Simulation summary

formula & symmetry & system & theory & remark & result \\
\hline
layered hexagonal (held flat) ZnO with Li on 4.17% of the cation sites and Al on 4.17% of the cation sites & - & stress-free, one quasi-random Zn44Li2Al2O48 cell & LDA & not checked against measurements & a-axis lattice constant 3.359 Å; c-axis lattice constant 4.397 Å \\
NH2/NH-terminated β-Si3N4(0001) (6.0 NH2 nm⁻², 6.0 NH nm⁻²) & - & band of the Si-N stretch of NH2 bonded to Ru and Si (one mode per cell) at the reacting site after the step Ru(chd)(CO)3 → Ru(chd)(CO)2* + CO (chd = 1,3-cyclohexadiene), lateral cell size 1.5 nm² & r²SCAN+rVV10 & the product may have lower forms & average length of the stretching bonds 1.776 Å; longitudinal Cartesian force constant between the bonded atoms 14.8 eV/Å²; fraction of the band's vibrational character from the assigned motion 80 % \\
self-trapped holes (a peroxide at charge +2) in amorphous In-Zn oxide (In:Zn = 5:1) & - & mean over sites at the top of the valence band, Fermi level at the conduction band minimum, against the perfect film & DD-PBE0 & a learned potential made the glass; not checked against measurements, and a related check on crystals missed & defect formation energy, q = +2 2.40 eV \\
HBr/GaN(10-10) (9.1 molecules nm⁻² adsorbed on the clean surface) & - & lateral cell area of 0.99 nm² & RPBE//r²SCAN+rVV10 & a rebuilt layer, which a real surface needn't reach & E_vac(modified) − E_vac(unmodified), each relative to the potential deep in the slab 1.80 eV \\
amorphous In-Zn oxide (In:Zn = 1:5) & - & Zn atom (bonded to 4 O; 3.69 Å from the defect) (the lower in shift of 2 such) at an O vacancy holding one H (charge -1; as H on metal; the missing O was bonded to 2 In and 2 Zn; nearest metals Zn at 1.8 Å, Zn at 2.0 Å, In at 2.3 Å, In at 2.7 Å and Zn at 3.4 Å) & r²SCAN & not checked against measurements; a learned potential made the glass; it may ionize in a larger cell; metals trap two of the electrons, and in HSE06 such forms are almost never as stable as charge +1; without the cell's charged background, about 0.2 eV higher per unit of positive charge; with the core hole its sign may differ & Zn 1s XPS binding energy shift (initial-state approximation) referenced to the mean of all Zn sites in the defect-free film -0.06 eV; Zn 1s binding energy shift without final-state effects, relative to the same atom in the absence of the defect -0.12 eV \\
WO2Cl2* + Si(CH3)3* → WO2Cl* + SiCl(CH3)3* on W(110) & - & - & rev-vdW-DF2 & an earlier saddle may be higher & tungsten-chlorine distance in the activated complex (bond being broken) 3.29 Å; chlorine-silicon distance in the activated complex (bond being formed) 2.53 Å; magnitude of the imaginary frequency at the transition state in the rigid-slab approximation 172 1/cm; Q_ads^TS (Bader, net) -1.40 e; zero-point vibrational energy correction to the forward reaction barrier 0.02 eV \\
SrF2 & Fm-3m & fluorite-type structure, in shear on (111) along [11-2], other stresses relaxed & r²SCAN & on a k-mesh that may miss the band edges & theoretical E_gap (shear strain = 17.5%) 6.92 eV; theoretical E_gap (shear strain = 21%) 6.71 eV \\
clean AlAs(001)-c(4×4)β & - & reaction AsH2C(CH3)3(g) → AsHC(CH3)3* + H* (dissociative adsorption) at the two atoms of one dimer (bare As and bare As), the dimer is the middle one of its block, 1.28 nm² cell & HSE06-D3(BJ)//r²SCAN+rVV10 & r2SCAN+rVV10 missed its lab check on barriers; other bonds change too & reverse reaction barrier 0.59 eV \\
one H2 molecule on free-standing graphene with a 16-atom hole (four rings, fused as in pyrene) whose 10 rim atoms are replaced by O & - & activated complex for permeation & r²SCAN+rVV10 & - & out-of-plane distance of the mass center from the middle plane of the sheet 1.47 Å; lateral center-of-mass offset from the defect center 1.61 Å; acute angle between the molecule's axis and the sheet's normal 24 °; Bader net charge Q_mol on the molecule 0.00 e; distance between the closest pair of molecule H and sheet O atoms 3.39 Å; H-H internuclear distance in the molecule 0.742 Å \\
4H-SiC/SiO2 heterostructure formed on the polar faces & - & Si dangling bond (backed by three C) with added SH (charge 0; 0.8 Å into the amorphous SiO2 from the interface at the Si face (0001) of 4H-SiC; nearest its centre are S at 0.8 Å, H at 1.3 Å and Si at 1.7 Å) in a stack & PBEsol on HSE06 geometries & atoms' shifts narrowly missed their lab check; one small model of the interface & initial-state Si 2p binding energy shift due to the defect, for a single atom 3.5 Å from the defect centre -0.20 eV; initial-state O 1s binding energy shift due to the defect, for a single atom 3.6 Å from the defect centre 0.03 eV; initial-state O 1s binding energy shift due to the defect, for a single atom 3.8 Å from the defect centre -0.32 eV; initial-state Si 2p binding energy shift due to the defect, for a single atom 3.8 Å from the defect centre 0.03 eV; initial-state Si 2p binding energy shift due to the defect, for a single atom 4.3 Å from the defect centre -0.06 eV; initial-state Si 2p binding energy shift due to the defect, for a single atom 4.5 Å from the defect centre 0.23 eV \\
amorphous Ga-Zn oxide (Ga:Zn = 1:2) & - & O atom (bonded to 4 Zn; 2.96 Å from the defect) at an O vacancy holding one H (charge +1; as H on metal; the missing O was bonded to 1 Ga and 2 Zn; nearest metals Ga at 1.7 Å, Zn at 2.0 Å, Zn at 2.1 Å, Ga at 3.0 Å and Zn at 3.4 Å) & r²SCAN & not checked against measurements; a learned potential made the glass; without the cell's charged background, about 0.2 eV higher per unit of positive charge; with the core hole its sign may differ & O 1s XPS binding energy shift (initial-state approximation) referenced to the mean of all O sites in the defect-free film 0.27 eV; O 1s binding energy shift without final-state effects, relative to the same atom in the absence of the defect 0.19 eV \\
α-AlF3(01-12) at its sixfold site & - & reaction Al* + 3 F* + 2 N2H4(g) → Al vacancy + AlF3(N2H4)2(g) at a top Al atom (originally bonded to 6 F), 1.92 nm² cell & RPBE//r²SCAN+rVV10 & not checked against measurements & overall reaction energy, normalised to the number of atoms removed 1.20 eV \\
In2Se2Te monolayer, α-In2Se3 structure, selenium-indium-tellurium-indium-selenium from the bottom & - & relaxed starting from the polar arrangement, bottom metal 4-fold, top metal 6-fold coordinated & PBEsol & not checked against measurements; rough, as the gap is nearly or fully closed; another form is lower than the polar one & separation of the two outermost atomic planes 7.08 Å; z_X,mid − (z_M1 + z_M2)/2 0.430 Å; OOP 2D polarization (positive when pointing up) -8.82 pC/m; voltage of the top-side vacuum with respect to the bottom-side vacuum -0.996 V \\
α-cristobalite SiO2(101) with 4.9 single silanols per nm² & - & C atom (in a molecule with no bond to the surface; bonded to 3 H and Si; one of 3 alike) of intact adsorbed SiMe3(OH), coverage 0.61 per nm² & HSE06 ΔSCF on r²SCAN+rVV10 geometries & its lab check passed, but had no case like this & binding energy E_b of the carbon 1s level with respect to the vacuum level of the surface without adsorbates (calibrated to one measured line) 289.99 eV \\
N(CH3)2 adsorption on the Ru/Si-terminated CsCl-type RuSi(110) surface bearing 6.2 C per nm² & - & simulation cell of 0.97 nm² in the surface plane & RPBE//rev-vdW-DF2 & the same calculation in rev-vdW-DF2 missed its lab check on clean surfaces; the surface itself rearranges; may include a further rebuilding of the surface & formation energy taking CH4(g), NH3(g) and H2(g) as reference states 1.48 eV; change in adsorption energy relative to the clean surface (positive = weaker binding) -1.20 eV \\
wurtzite-type Al0.75Y0.25N(0001) capacitor with C-terminated TaC(111) electrodes at zero bias & - & thickness = 8 cation planes, lower-concentration cation in ordered zigzag chains, misfit strain applied to the rock-salt TaC electrodes, abrupt interfaces and a single domain assumed & r²SCAN+rVV10 & not checked against measurements; the electrode is strained by up to 6.2% & polarisation along the film normal at mid-thickness as a proportion of its bulk value 104 % \\
interstitial O near the Ge(001)/Al2O3 interface & - & 6.7 Å into the Ge from interface 2, the lower (001) face of Ge against Al2O3, bonded to 2 Ge at charge 0 & HSE06 & one site in one model; shallow levels aren't counted & stable charge q for E_V ≤ E_F ≤ E_C of Ge 0.00 e \\
CoAl & #221 & carbon atoms inserted at random interstitial positions, 2.8 per 100 host sites, ferromagnetic initial configuration & PBEsol & - & density 6.21 g cm⁻³; volumetric strain with respect to the ideal crystal with an equal number of sites (error bar of at least 0.5 percentage points) 3.1 % \\
the aqueous cleavage of the Ge-O bond of Ge(OH)3-OGe(OH)3 (a cluster model of GeO2) by HF2⁻ & - & 6 further explicit waters, etchant at 1 mol/L, associative path & ωB97M-V/SMD//B3LYP-D4 & this method missed its lab check; in ωB97M-V/SMD it lies below a neighboring minimum, so is no barrier from that side; the vibrations don't confirm a saddle & ΔG(TS3, Ge–O cleavage) vs. separated reactants at 25 °C 11.4 kJ mol⁻¹ \\
θ-TaN(0001), with a full layer of NH in the places of the next N & - & Cl atom (in ClMoO2; bonded to Mo; accepting 2 H bonds from N) of the adsorbed product of the step N-H* + MoO2Cl2 → N-MoO2Cl* + HCl, surface coverage 1.12 nm⁻² & r²SCAN+rVV10 & an idealized termination; the program warned about the relaxation's electronic state; the product may have lower forms & length of the Cl–Mo bond 2.32 Å; smallest hydrogen–acceptor separation in hydrogen bonds donated to this atom by nitrogen 2.53 Å; z − z(top heavy atom of the adsorbate-free surface) 3.0 Å \\
HfSiO4 & #141 & manganese incorporated on the hafnium sublattice, M_tot = 4 μ_B at q = +1, M_tot = 3 μ_B at q = 0 & DD-r²SCAN & the spin is unsure; such values missed their lab check & PL FWHM (0 K, electron capture, initial charge +1) 0.62 eV \\
CaO in the rock-salt structure with Mg occupying 4 of the 16 Ca sites in the cell & - & one special quasirandom structure, stress-free, monoclinic Cm & HSE06 on r²SCAN+rVV10 geometries & not checked against measurements & theoretical energy band gap 5.73 eV \\
interstitial O near the interface of amorphous Al2O3 on amorphous In3GaZn2O8 & - & 5.0 Å into the amorphous Al2O3 from interface 2, bonded to 2 Al + 1 O at charge 0, bonded to 3 Al at charge -2 & HISS & one site in one model; its depth differs with its charge; the same calculation in HSE06 missed its lab check & thermodynamic transition level ε(0/-2) relative to the valence band maximum of amorphous In3GaZn2O8 2.09 eV \\
amorphous In-Ga-Zn oxide (In:Ga:Zn = 1:1:2) & - & O atom (neighbours Ga at 1.76 Å (which has 3 O), Zn at 1.97 Å (4 O), Zn at 2.02 Å (5 O); 2.72 Å from the defect) at an O vacancy holding one H (charge +1; as H on metal; the missing O was bonded to 2 Ga and 1 Zn; nearest metals Ga at 1.7 Å, Zn at 2.1 Å, Ga at 2.4 Å, Zn at 3.5 Å and Zn at 3.6 Å) & r²SCAN ΔSCF & not checked against measurements; a learned potential made the glass; without the cell's charged background, about 0.2 eV higher per unit of positive charge & oxygen 1s core-level binding energy minus its mean value in the film without defects 0.11 eV \\